Task: estimate the a dielectric-dependent hybrid+SOC result for the junction between strontium stannate and SrSn0.75Hf0.25O3, pseudomorphic on Sr0.5Pb0.5HfO3(001) (remark: this method failed a lab check: barrier for electrons).
Answer: ΔEc (SrSn0.75Hf0.25O3 relative to SrSnO3) 1.06 eV

Task: estimate the HSE06+SOC result for Al0.0625Ga0.9375As/Al0.125Ga0.875As0.8125Sb0.1875 on GaAs(001).
Answer: ΔEc (Al0.125Ga0.875As0.8125Sb0.1875 relative to Al0.0625Ga0.9375As) 0.0861 eV, ΔEv (Al0.0625Ga0.9375As relative to Al0.125Ga0.875As0.8125Sb0.1875) -0.288 eV, calculated bandgap of Al0.0625Ga0.9375As 1.37 eV and calculated bandgap of Al0.125Ga0.875As0.8125Sb0.1875 1.17 eV

Q: What does r2SCAN+rVV10 give for the B2 PrCd(100)/tetragonal K2MgH4(001) interface, coincidence cell 2 (remark: this method failed a lab check: work of separation)?
A: The ideal work of separation is 0.724 J m⁻².

Task: estimate the r2SCAN+rVV10 result for the W5Si3-type pentavanadium trisilicide (100)/fcc copper(100) interface, coincidence cell 2.
Answer: ideal work of separation 3.61 J m⁻², shortest nearest-neighbour distance across the interface 2.34 angstrom and contact potential difference Φ(V5Si3) − Φ(Cu) -0.758 eV

Task: estimate the r2SCAN+rVV10 result for the cubic titanium nitride (100)/trigonal MgO2H2(0001) interface.
Answer: shortest nearest-neighbour distance across the interface 1.84 angstrom and interfacial dipole energy 1.48 eV

Task: estimate the r2SCAN+rVV10 with HSE06 band edges result for Pm-3m ZrIr3(110) on Pnma Sr3GeO(100) (remark: this method failed a lab check: a barrier's change between two metals on one substrate).
Answer: n-type barrier height 0.469 eV and p-type barrier height 0.188 eV

Task: estimate the r²SCAN result for pyrochlore Hf2O7Y2 (space group #227).
Answer: volume per atom 13 Å³ per atom

Task: estimate the r2SCAN+rVV10 with HSE06 band edges result for a full-Heusler Co2FeSi(100)/tetragonal barium titanate (100) stack, coincidence cell 2 (remark: this method failed a lab check: a barrier's change between two metals on one substrate).
Answer: n-type barrier height 0.846 eV and p-type barrier height 2.44 eV